DFT results

Zn + Hf system (two neutral atoms in free space), lowest electronic state found, relative to the separate atoms by scalar-relativistic r2SCAN (remark: not checked against measurements) -> potential energy of interaction with the atoms 0.35 Å apart 7643.5 eV, potential energy of interaction with the atoms 0.4 Å apart 5138.8 eV, potential energy of interaction with the atoms 0.45 Å apart 3583.4 eV, potential energy of interaction with the atoms 0.5 Å apart 2568.0 eV, potential energy of interaction with the atoms 0.6 Å apart 1374.3 eV, potential energy of interaction with the atoms 0.7 Å apart 746.4 eV
C + Au system (two neutral atoms in free space), lowest electronic state found, relative to the separate atoms by scalar-relativistic CCSD(T) (remark: not checked against measurements) -> potential energy of interaction with the atoms 0.2 Å apart 7468.2 eV, potential energy of interaction with the atoms 0.25 Å apart 4609.8 eV, potential energy of interaction with the atoms 0.3 Å apart 3022.1 eV, potential energy of interaction with the atoms 0.35 Å apart 2039.7 eV, potential energy of interaction with the atoms 0.4 Å apart 1418.5 eV, potential energy of interaction with the atoms 0.45 Å apart 1017.4 eV
Os + Pt system (two neutral atoms in free space), lowest electronic state found, relative to the separate atoms by scalar-relativistic MP2 (remark: not checked against measurements) -> potential energy of interaction with the atoms 0.45 Å apart 7773.2 eV, potential energy of interaction with the atoms 0.5 Å apart 5431.4 eV, potential energy of interaction with the atoms 1 Å apart 311.5 eV
Na + Co system (two neutral atoms in free space), lowest electronic state found, relative to the separate atoms by scalar-relativistic PBE0 (remark: not checked against measurements) -> potential energy of interaction with the atoms 0.15 Å apart 10114.9 eV, potential energy of interaction with the atoms 0.2 Å apart 5752.0 eV, potential energy of interaction with the atoms 0.25 Å apart 3624.8 eV, potential energy of interaction with the atoms 0.3 Å apart 2449.1 eV, potential energy of interaction with the atoms 0.35 Å apart 1648.2 eV, potential energy of interaction with the atoms 0.4 Å apart 1132.1 eV
Se + Ag system (two neutral atoms in free space), lowest electronic state found, relative to the separate atoms by scalar-relativistic PBE0 (remark: not checked against measurements) -> potential energy of interaction with the atoms 1.3 Å apart 42.98 eV, potential energy of interaction with the atoms 1.4 Å apart 26.79 eV, potential energy of interaction with the atoms 1.5 Å apart 16.38 eV, potential energy of interaction with the atoms 1.6 Å apart 9.603 eV, potential energy of interaction with the atoms 1.8 Å apart 2.282 eV, potential energy of interaction with the atoms 2 Å apart -0.757 eV
F + W system (two neutral atoms in free space), lowest electronic state found, relative to the separate atoms by scalar-relativistic r2SCAN (remark: not checked against measurements; lacks spin-orbit coupling, which matters here) -> potential energy of interaction with the atoms 1.4 Å apart 1.873 eV, potential energy of interaction with the atoms 1.5 Å apart -1.531 eV, potential energy of interaction with the atoms 1.6 Å apart -3.550 eV
an isolated pair of neutral P and Cu atoms, lowest electronic state found, relative to the separate atoms by scalar-relativistic PBE0 (remark: not checked against measurements) -> potential energy of interaction with the atoms 0.5 Å apart 837.2 eV, potential energy of interaction with the atoms 0.6 Å apart 485.1 eV, potential energy of interaction with the atoms 0.7 Å apart 275.0 eV, potential energy of interaction with the atoms 0.8 Å apart 156.2 eV, potential energy of interaction with the atoms 0.9 Å apart 91.93 eV, potential energy of interaction with the atoms 1 Å apart 56.16 eV
an isolated pair of neutral B and W atoms, lowest electronic state found, relative to the separate atoms by scalar-relativistic Hartree-Fock (remark: not checked against measurements; lacks spin-orbit coupling, which matters here) -> potential energy of interaction with the atoms 1.3 Å apart 10.46 eV, potential energy of interaction with the atoms 1.4 Å apart 6.393 eV, potential energy of interaction with the atoms 1.5 Å apart 3.720 eV, potential energy of interaction with the atoms 1.6 Å apart 2.076 eV, potential energy of interaction with the atoms 1.8 Å apart 0.027 eV
K + Mo system (two neutral atoms in free space), lowest electronic state found, relative to the separate atoms by scalar-relativistic LDA (remark: not checked against measurements) -> potential energy of interaction with the atoms 2 Å apart 1.837 eV, potential energy of interaction with the atoms 2.2 Å apart 0.592 eV, potential energy of interaction with the atoms 2.4 Å apart -0.117 eV, potential energy of interaction with the atoms 2.6 Å apart -0.585 eV, potential energy of interaction with the atoms 2.8 Å apart -0.868 eV, potential energy of interaction with the atoms 3 Å apart -1.008 eV
N + Cd system (two neutral atoms in free space), lowest electronic state found, relative to the separate atoms by scalar-relativistic r2SCAN (remark: not checked against measurements) -> potential energy of interaction with the atoms 1.6 Å apart 2.833 eV, potential energy of interaction with the atoms 1.8 Å apart 0.895 eV, potential energy of interaction with the atoms 2 Å apart -0.025 eV, potential energy of interaction with the atoms 2.2 Å apart -0.276 eV
an isolated pair of neutral Cl and Tc atoms, lowest electronic state found, relative to the separate atoms by scalar-relativistic PBE0 (remark: not checked against measurements) -> potential energy of interaction with the atoms 1.2 Å apart 43.39 eV, potential energy of interaction with the atoms 1.3 Å apart 27.05 eV, potential energy of interaction with the atoms 1.4 Å apart 16.42 eV, potential energy of interaction with the atoms 1.5 Å apart 9.151 eV, potential energy of interaction with the atoms 1.6 Å apart 4.189 eV, potential energy of interaction with the atoms 1.8 Å apart -1.160 eV
an isolated pair of neutral Ga and Sn atoms, lowest electronic state found, relative to the separate atoms by scalar-relativistic CCSD(T) (remark: not checked against measurements) -> potential energy of interaction with the atoms 2.4 Å apart -1.800 eV
K + Zn system (two neutral atoms in free space), lowest electronic state found, relative to the separate atoms by scalar-relativistic LDA (remark: not checked against measurements) -> potential energy of interaction with the atoms 0.5 Å apart 1081.6 eV, potential energy of interaction with the atoms 0.6 Å apart 574.3 eV, potential energy of interaction with the atoms 0.7 Å apart 324.3 eV, potential energy of interaction with the atoms 0.8 Å apart 197.1 eV, potential energy of interaction with the atoms 0.9 Å apart 126.5 eV, potential energy of interaction with the atoms 1 Å apart 83.47 eV
N + As system (two neutral atoms in free space), lowest electronic state found, relative to the separate atoms by scalar-relativistic r2SCAN (remark: not checked against measurements) -> potential energy of interaction with the atoms 1.5 Å apart -4.338 eV
Cr + Ta system (two neutral atoms in free space), lowest electronic state found, relative to the separate atoms by scalar-relativistic PBE0 (remark: not checked against measurements) -> potential energy of interaction with the atoms 0.3 Å apart 9694.3 eV, potential energy of interaction with the atoms 0.35 Å apart 6448.2 eV, potential energy of interaction with the atoms 0.4 Å apart 4377.3 eV, potential energy of interaction with the atoms 0.45 Å apart 3039.9 eV, potential energy of interaction with the atoms 0.5 Å apart 2167.1 eV, potential energy of interaction with the atoms 0.6 Å apart 1169.5 eV
Tc + Pd system (two neutral atoms in free space), lowest electronic state found, relative to the separate atoms by scalar-relativistic r2SCAN (remark: not checked against measurements) -> potential energy of interaction with the atoms 0.3 Å apart 11558.3 eV, potential energy of interaction with the atoms 0.35 Å apart 7949.4 eV, potential energy of interaction with the atoms 0.4 Å apart 5471.0 eV, potential energy of interaction with the atoms 0.45 Å apart 3876.1 eV, potential energy of interaction with the atoms 0.5 Å apart 2841.2 eV, potential energy of interaction with the atoms 0.6 Å apart 1623.5 eV